Calculated properties

With r2SCAN ΔSCF on r2SCAN+rVV10 geometries, we obtain for a surface Ti atom (bonded to 5 O and H; 1.7 Å below the adsorbate-free surface's top heavy atom) beside intact adsorbed trisilylamine on hydroxylated anatase TiO2(001) surface (4.7 terminal OH/nm²) (surface coverage 0.78 nm⁻²) (remark: its lab check passed, but had no case like this; the real surface's full reconstruction is left out; its calibration, in a metal, may not carry over; less sure for a transition metal in a compound) a Ti 2p3/2 core-level binding energy (CLBE, from the surface's pre-adsorption vacuum level, aligned to one measured peak) of 463.44 eV.
Calculations on a surface Ti atom (bonded to 5 N, and to N of the adsorbate; 0.1 Å below the adsorbate-free surface's top heavy atom; one of 2 alike) beside the adsorbed product of the step SiH2(NEt2)2 → SiH2(NEt2)* + NEt2* on clean TiN(100) (surface coverage 0.86 nm⁻²) with RPBE ΔSCF on r2SCAN+rVV10 geometries (remark: its lab check passed, but had no case like this; the program warned about the relaxation's electronic state; its calibration, in a metal, may not carry over; the product may have lower forms) yield a Ti 2p3/2 BE (vs. EF, one-point calibration to experiment) of 454.78 eV.